1. TiMnSe$_4$ (C2/m): optPBE-vdW heat of formation -0.8 eV per atom
2. Ca2Sn3O8 (C2/m): r²SCAN heat of formation -2.4 eV per atom
3. RuPt$_4$NiAl$_4$ (Amm2): HSE06 heat of formation -0.8 eV per atom
4. Cu$_2$InGaS$_4$ (I$\bar{4}$2m): r²SCAN heat of formation -0.7 eV per atom
5. Hf$_2$TaSe$_6$ (R$\bar{3}$): HSE06+D3(BJ) (remark: doubtful: it includes the strain energy of another functional's geometry) heat of formation -1.3 eV per atom
6. ordered BeSe$_{0.5}$S$_{0.5}$ (P$\bar{4}$m2): rSCAN heat of formation -1.1 eV per atom
7. Mg$_2$Y$_6$N (Fm$\bar{3}$m): rMS-RPBEl heat of formation -0.4 eV per atom
8. Cs$_3$Ag$_3$As$_2$ (R$\bar{3}$m): r²SCAN heat of formation -0.5 eV per atom
9. HfZr$_3$Co$_4$Fe$_4$In$_4$ (P$\bar{4}$3m): mBEEF (remark: doubtful: it includes the strain energy of another functional's geometry) heat of formation -0.2 eV per atom
10. K$_2$AgAuSe$_2$ (C2/m): r²SCAN heat of formation -0.8 eV per atom
11. ordered Ge$_{1.5}$Si$_{0.5}$C (Imm2): HSE06 (remark: doubtful: it includes the strain energy of another functional's geometry) heat of formation 1.0 eV per atom
12. HgPb$_3$S$_3$Se (Pmmm): HSE06 (remark: doubtful: it includes the strain energy of another functional's geometry) heat of formation -0.4 eV per atom
13. MgAg$_2$SiSe$_4$ (I$\bar{4}$2m): r²SCAN heat of formation -0.6 eV per atom
14. Cr$_4$Mn$_3$Ru (Pmmm): r²SCAN heat of formation 0.4 eV per atom
15. InGaAsSb (P4/mmm): PET-MAD-S 1.6 (machine-learned potential) heat of formation 0.0 eV per atom
16. Co$_4$Pt$_5$Zn (P4/mmm): LDA heat of formation -0.1 eV per atom
17. IrCoNi$_2$Al$_4$ (I4mm): PBEsol heat of formation -0.7 eV per atom
18. PbHg6Te7 (R3m): BEEF-vdW (remark: doubtful: it includes the strain energy of another functional's geometry) heat of formation 0.0 eV per atom
19. InAl$_4$PSb$_4$ (I$\bar{4}$): SCAN+rVV10 heat of formation -0.3 eV per atom
20. Au$_5$Zn$_4$Al (P4/mmm): r2SCAN+SOC heat of formation -0.2 eV per atom
21. Cs2RbAsF6 (Fm-3m): PET-MAD-S 1.6 (machine-learned potential) heat of formation -2.7 eV per atom
22. Sc$_2$GaSb (Cmcm): r²SCAN heat of formation -0.9 eV per atom
23. Mg$_2$Au$_2$Ga (Immm): rev-vdW-DF2 (remark: doubtful: it includes the strain energy of another functional's geometry) heat of formation -0.4 eV per atom
24. VAu$_5$Ag$_2$ (I4/mmm): PBEsol heat of formation 0.0 eV per atom